{"compound": "PdO₂", "space_group": "Pnma", "method": "rev-vdW-DF2", "mass density [g/cm³]": 6.93, "energy relative to the most stable decomposition products [meV per atom]": 10, "observed": "PdO2 (rutile, P42/mnm): density = 7.44 g/cm³ (powder, pycnometric)"}